Cu2SnS2Se (space group Imm2, No. 44) by DFT-r2SCAN => V/N 21.0 Å3/atom
Ba2Au2CoO2Se2 (space group I4/mmm, No. 139) by PET-OMat-S (machine-learned potential) => V/N 20.4 Å3/atom
Al2PSb (space group P3m1, No. 156), +3% biaxial strain in the (0001) plane, other dimensions held by DFT-HSE06 => calculated E_gap 0.72 eV
CGe2Si5 (space group I-42m, No. 121) by DFT-r2SCAN => formation energy from the elements 0.11 eV/atom